First-principles data

1. orthorhombic titanium aluminum oxide (Ti3AlO) (Cmcm): r2SCAN, for the best-conducting or the mean polarisation (remark: above a zero of ε1 at 1.33 eV that is too damped to count) lowest plasmon energy ħω_p (highest-conductivity or averaged polarization) 16.27 eV
2. tetragonal lanthanum hafnium nitride (La4HfN5) (I4): r2SCAN, for the best-conducting or the mean polarisation lowest plasmon energy ħω_p (highest-conductivity or averaged polarization) 1.20 eV
3. tetragonal intermetallic ScV2Al4 (I4/mmm), wavelength: 633, thickness: 10: PBEsol, for the best-conducting or the mean polarisation (remark: above a zero of ε1 at 0.53 eV that is too damped to count) lowest plasmon energy ħω_p (highest-conductivity or averaged polarization) 16.10 eV
4. orthorhombic intermetallic NbWMo (Fmm2): r2SCAN, for the best-conducting or the mean polarisation (remark: above a zero of ε1 at 2.30 eV that is too damped to count) lowest plasmon energy ħω_p (highest-conductivity or averaged polarization) 10.88 eV
5. YZrB4 (P6/mmm): r2SCAN, for the best-conducting or the mean polarisation (remark: above a zero of ε1 at 1.35 eV that is too damped to count) lowest plasmon energy ħω_p (highest-conductivity or averaged polarization) 19.50 eV
6. tetragonal bismuth uranium nitride (BiU2N2) (I4/mmm): r2SCAN, for the best-conducting or the mean polarisation (remark: above a zero of ε1 at 0.44 eV that is too damped to count) lowest plasmon energy ħω_p (highest-conductivity or averaged polarization) 16.38 eV
7. orthorhombic Sc4P3S (Cmmm): r2SCAN+rVV10, for the best-conducting or the mean polarisation (remark: above a zero of ε1 at 1.06 eV that is too damped to count) lowest plasmon energy ħω_p (highest-conductivity or averaged polarization) 18.23 eV
8. orthorhombic intermetallic Ti3NbIr2 (Cmmm): r2SCAN, for the best-conducting or the mean polarisation (remark: above a zero of ε1 at 0.85 eV that is too damped to count) lowest plasmon energy ħω_p (highest-conductivity or averaged polarization) 11.46 eV
9. TiP (Fm-3m), wavelength: 633, thickness: 10: r2SCAN, for the best-conducting or the mean polarisation (remark: above a zero of ε1 at 1.27 eV that is too damped to count) lowest plasmon energy ħω_p (highest-conductivity or averaged polarization) 19.79 eV
10. Ti2Si3 (Fmmm): r2SCAN, for the best-conducting or the mean polarisation (remark: above a zero of ε1 at 0.53 eV that is too damped to count) lowest plasmon energy ħω_p (highest-conductivity or averaged polarization) 19.42 eV
11. hexagonal praseodymium zirconium antimonide (Pr3ZrSb5) (P63/mcm): r2SCAN, for the best-conducting or the mean polarisation (remark: above a zero of ε1 at 1.14 eV that is too damped to count) lowest plasmon energy ħω_p (highest-conductivity or averaged polarization) 14.93 eV
12. delafossite CoPtO2: r2SCAN, for the best-conducting or the mean polarisation (remark: above a zero of ε1 at 1.81 eV that is too damped to count) lowest plasmon energy ħω_p (highest-conductivity or averaged polarization) 5.24 eV